- perovskite-phase KTaO$_3$, (001) film at 0% biaxial strain, space group Pm-3m, pseudocubic axes a ≤ b: GGA-PBEsol (remark: not checked against measurements) cell length a 3.987 angstrom, length of lattice vector b 3.987 angstrom, lattice constant c 3.987 angstrom, formula unit volume V$_{fu}$ 63.36 Å3, average M–X–M angle between connected octahedra 180.0 deg
- c-In$_2$O$_3$, Ni substituting for In (NiIn), charge 0, spin 1/2, on the In site with 6 O at a mean 2.18 Å, about Ci symmetry, nucleus: In with 6 O at 2.11 to 2.25 Å, 3.79 Å from the atom with the most spin, mean of 2 alike: HSE quadrupolar coupling constant C$_Q$ of ¹¹⁵In -139 MHz, quadrupolar asymmetry parameter η$_Q$ 0.54, Voronoi atomic spin population ρ 0.001 electrons, s-orbital spin population in the atom's PAW sphere 0.001 electrons, integrated d spin density inside the atomic PAW sphere -0.001 electrons
- Zr$_3$O in P6$_3$22, relaxed using the r2SCAN functional: r²SCAN Fermi velocity averaged over the Fermi surface 2.57 ×10⁵ m/s
- amorphous SiO2 with 4.1 OH per nm², MoO2Cl2 adsorbed on a full inhibitor layer of pyridine (bound by pyridine → pyridine*; 2.1 per nm²), 1.45 nm² cell: optB88-vdW//r²SCAN+rVV10 (remark: not checked against measurements; one patch of a glass that a learned potential made; the slab has a lower form) E$_{ads}$ of the molecule (negative = bound) -1.17 eV